DFT results

With r²SCAN, we obtain for trigonal CsPd₉Ag₆S₂ (space group P3̄, No. 147) (remark: the magnetic order is undecided) a maximum on-site magnetic moment of 0.09 μB, a magnetization of 0.03 T, a magnitude of the spin polarisation of the Fermi-level density of states of 22 % and a ferromagnetic stabilization energy relative to the lowest competing magnetic order of 1 meV per magnetic atom.
Calculations on Lu2Cu3AlS6 (space group P31m) with r²SCAN yield a mass density of 5.48 g/cm³, a signed distance to the hull of all other phases (positive above) of 73 meV/atom and a cohesive energy of 4.75 eV atom⁻¹.